{"formula": "KLiSnS2", "sg": "C2/m", "xc": "r2SCAN", "volume [Å3/atom]": 26.8}
{"formula": "tetragonal HfScIn", "sg": "P4/nmm", "xc": "r2SCAN", "formation energy per atom [eV atom⁻¹]": -0.28}